compound & system & functional & remark & mean out-of-plane polar cation-anion offset in the bulk [Å] \\
\hline
Al(111)/wz-Al₀.₆₇Sc₀.₃₃N(0001)/Al(111) heterostructure under short-circuit conditions & 8 cation planes thick, ordered alloy with zigzag chains of the rarer cation, fcc Al strained to fit the film, abrupt single-domain model, with 2/3 N added for each outermost cation at its top interface, polarized toward the top interface & r2SCAN+rVV10 & not checked against measurements & 0.50 \\
w-AlN(0001) capacitor with SrO-terminated SrRuO₃(001) electrodes under short-circuit boundary conditions & ferroelectric thickness 8 cation layers, mismatch strain applied to the cubic perovskite SrRuO₃, abrupt junctions, one domain & r2SCAN+rVV10 & not checked against measurements & 0.59 \\
ferroelectric Pca2_1 Hf₀.₅Zr₀.₅O₂(001) film sandwiched between C-terminated TaC(111) electrodes under short-circuit conditions & 8 cation planes thick, ordered alloy, rock-salt TaC strained to fit the film, single domain, polarization counted from cubic fluorite & r2SCAN+rVV10 & not checked against measurements & 0.29 \\
short-circuited Zr(0001)/ZrO₂(001)/Zr(0001) capacitor with a polar Pca2_1 film & 8-cation-layer monodomain film, sharp interfaces, hcp Zr electrodes strained to the film lattice, P referenced to cubic fluorite & r2SCAN+rVV10 & not checked against measurements & 0.29 \\
Pca21 ZrO₂(001) capacitor with SrO-terminated SrVO₃(001) electrodes under short-circuit boundary conditions & 8 cation planes thick, cubic perovskite SrVO3 strained to fit the film, abrupt single-domain model, polarization counted from cubic fluorite & r2SCAN+rVV10 & not checked against measurements & 0.29 \\
a shorted capacitor of polar (Pca21) Hf0.5Zr0.5O2 (001) between Au(111) electrodes & 8 cation planes thick, ordered alloy, fcc Au strained to fit the film, abrupt single-domain model, polarization counted from cubic fluorite & r2SCAN+rVV10 & not checked against measurements & 0.29 \\
shorted BaTiO₃-based FeCAP (P4mm phase, (001) orientation) with V(001) electrodes & 17 cation planes thick, ending in BaO, bcc V strained to fit the film, abrupt single-domain model, polarity named as it started & r2SCAN+rVV10 & not checked against measurements & 0.14 \\
short-circuited Ti(0001)/ZrO₂(111)/Ti(0001) capacitor with a polar Pca2_1 film & 6 cation planes thick, hcp Ti strained to fit the film, single domain, polarization counted from cubic fluorite & r2SCAN+rVV10 & not checked against measurements & 0.17 \\
a shorted capacitor of tetragonal (P4mm) PbTiO3 (001) between TiN(001) electrodes & 16 cation planes thick, ending in TiO2 below and PbO above, rock-salt TiN strained to fit the film, abrupt single-domain model, polarized away from the top interface & r2SCAN+rVV10 & not checked against measurements & 0.41 \\
ferroelectric Pca2_1 ZrO₂(001) film sandwiched between N-terminated VN(111) electrodes under short-circuit conditions & 8 cation layers, rock-salt VN strained to match the film, abrupt interfaces, single domain, polarization referenced to cubic fluorite & r2SCAN+rVV10 & not checked against measurements & 0.29 \\
a shorted capacitor of tetragonal (P4mm) BaTiO3 (001) between Ru-ended RuAl(001) electrodes & 17 cation planes thick, ending in TiO2, CsCl-type RuAl strained to fit the film, abrupt single-domain model & r2SCAN+rVV10 & not checked against measurements & 0.14 \\
(0001)-oriented wurtzite ZnO between short-circuited niobium-terminated NbN(111) electrodes & film: 8 cation layers, single domain, electrodes: rock-salt NbN strained to film & r2SCAN+rVV10 & not checked against measurements & 0.63 \\
Pt(111)/wz-Al₀.₆₇Sc₀.₃₃N(0001)/Pt(111) heterostructure under short-circuit conditions & 8 cation planes thick, ordered alloy with zigzag chains of the rarer cation, fcc Pt strained to fit the film, abrupt single-domain model, with 2/3 N added for each outermost cation at its top interface, polarized away from the top interface & r2SCAN+rVV10 & not checked against measurements & 0.50 \\
(0001)-oriented wurtzite AlN between short-circuited cobalt-terminated CoSi₂(001) electrodes & 8-cation-plane slab, CoSi₂ of the fluorite type strained in plane to fit the ferroelectric, abrupt interfaces, no domain walls & r2SCAN+rVV10 & not checked against measurements & 0.59 \\
a shorted capacitor of polar (Pca21) ZrO2 (001) between W(110) electrodes & 6 cation planes thick, bcc W strained to fit the film, abrupt single-domain model, polarization counted from cubic fluorite & r2SCAN+rVV10 & not checked against measurements & 0.29 \\
a shorted capacitor of wurtzite GaN (0001) between O-ended RuO2(101) electrodes & 8 cation planes thick, rutile RuO2 strained to fit the film, single domain & r2SCAN+rVV10 & not checked against measurements & 0.64 \\
(0001)-oriented wurtzite AlN between short-circuited oxygen-terminated RuO₂(101) electrodes & 8 cation layers, rutile RuO₂ strained to match the film, single-domain state & r2SCAN+rVV10 & not checked against measurements & 0.59 \\
a shorted capacitor of tetragonal (P4mm) BaTiO3 (001) between Cr(001) electrodes & 17 cation planes thick, ending in BaO, bcc Cr strained to fit the film, abrupt single-domain model, polarity named as it started & r2SCAN+rVV10 & not checked against measurements & 0.14 \\
short-circuited W(111)/Hf₀.₅Zr₀.₅O₂(001)/W(111) capacitor with a polar Pca2_1 film & sharp-interface monodomain model, 8 cation planes, ordered alloy supercell, W (bcc, Im-3m) strained to the film's in-plane cell, cubic fluorite reference for P & r2SCAN+rVV10 & not checked against measurements & 0.29 \\
short-circuited Al(111)/ZrO₂(001)/Al(111) capacitor with a polar Pca2_1 film & sharp-interface monodomain model, 8 cation planes, fcc Al strained to the film's in-plane cell, cubic fluorite reference for P & r2SCAN+rVV10 & not checked against measurements & 0.29 \\
a shorted capacitor of wurtzite Al0.67Sc0.33N (0001) between N-ended NbN(111) electrodes & 8 cation planes thick, ordered alloy with zigzag chains of the rarer cation, rock-salt NbN strained to fit the film, abrupt single-domain model & r2SCAN+rVV10 & not checked against measurements & 0.50 \\
(0001)-oriented wurtzite Ga₀.₆₇Sc₀.₃₃N between short-circuited nitrogen-terminated TaN(111) electrodes & 8 cation planes in the film, cation-ordered with zigzag chains of the minority species, lattice mismatch taken up by straining the rock-salt TaN, sharp-interface monodomain model & r2SCAN+rVV10 & not checked against measurements & 0.58 \\
Al(111)/wz-Zn₀.₆₇Mg₀.₃₃O(0001)/Al(111) heterostructure under short-circuit conditions & 8 cation planes thick, ordered alloy with zigzag chains of the rarer cation, fcc Al strained to fit the film, single domain & r2SCAN+rVV10 & not checked against measurements & 0.61 \\
MFM capacitor of tetragonal (P4mm) BaTiO₃ (001) with its Rh-terminated RhAl(001) top and bottom electrodes shorted & 16 cation planes thick, ending in TiO2 below and BaO above, CsCl-type RhAl strained to fit the film, abrupt single-domain model, polarized toward the top interface & r2SCAN+rVV10 & not checked against measurements & 0.14 \\